formula  space group  case  theory  remark  result
Bi24RuSb7S48  P1, triclinic  -  r2SCAN+rVV10  -  enthalpy of formation -0.37 eV per atom
ScCu2  I4/mmm, tetragonal  -  r2SCAN  -  minimum swap energy ΔE_swap over pairs of unlike atoms 1.84 eV
(0 2 1)-oriented Cs3P2 surface  C2/c, monoclinic  -  r2SCAN+rVV10  -  surface energy per unit area 0.35 J/m2
TcSi  P213, cubic  -  r2SCAN  -  cell volume per atom 13.3 A^3/atom
YNiRuGe2  I-4m2, tetragonal  -  r2SCAN  -  cell volume per atom 16.7 A^3/atom
kesterite-type Ag2ZnGeS4  -  -  r2SCAN+rVV10  -  elongation of the Wulff shape 1.12; Wulff shape flatness 1; Wulff area fraction of the main facet family 65 %; ⟨γ⟩_Wulff 0.59 J/m2; formation energy E_f of 5 nm NPs -0.372 eV per atom; sphericity of the Wulff shape 0.93
Ag8BiGa7Te8S8  P1, triclinic  -  HSEsol  -  computed band gap in the presence of spin-orbit coupling 1.46 eV; density 5.76 g/cm3; energy relative to competing phases 58 meV/atom
InAlSb2  I-42d, tetragonal  -  r2SCAN+rVV10  -  elongation of the Wulff shape 1.01; Wulff shape flatness 1; Wulff area fraction of the main facet family 53 %; ⟨γ⟩_Wulff 0.67 J/m2; formation energy E_f of 5 nm NPs -0.051 eV per atom; sphericity of the Wulff shape 0.94
AlSn7O16  Immm, orthorhombic  -  r2SCANh  -  enthalpy of formation -1.90 eV per atom
Ba4Bi2O  I4/mmm  (001) surface  DD-RSH-CAM, as a correction to r2SCAN  the crystal distorts in a learned potential  DD-RSH-CAM ionization potential of the most stable surface 3.71 eV; electron affinity χ calculated with DD-RSH-CAM 2.59 eV
Ca5Co3Si4O16  P-1, triclinic  -  r2SCAN  -  magnetic moment 0.00 μ_B/atom
GdIBr2  C2/m, monoclinic  -  rev-vdW-DF2  -  density 4.82 g/cm3; energy relative to competing phases 20 meV/atom
Mg2Nb2O7  P21/c, monoclinic  -  r2SCAN  -  magnetic moment 0.00 μ_B/atom
Nb9VO25  I-4, tetragonal  Ge(Nb)  r2SCAN, against HSE06's band edges  -  EC − ED 2.26 eV; acceptor transition level relative to the valence band maximum 1.25 eV; depth of the defect's deepest level from the nearer band edge 1.25 eV
Mg3NiRh2  Cmmm  (100) surface, no spin  r2SCAN  -  work function Φ 4.16 eV
Ca7Mg4PtO12  P3m1, trigonal  -  PBE0  -  density 4.39 g/cm3; energy relative to competing phases 154 meV/atom